Computed values

Task: estimate the r2SCAN result for MnB (I41/amd, tetragonal).
Answer: bulk elastic modulus 250 GPa

Task: estimate the r2SCAN result for ScCu8 (I4/mmm, tetragonal).
Answer: maximum ρλ over the transport axes 13.7 ×10⁻¹⁶ Ω m²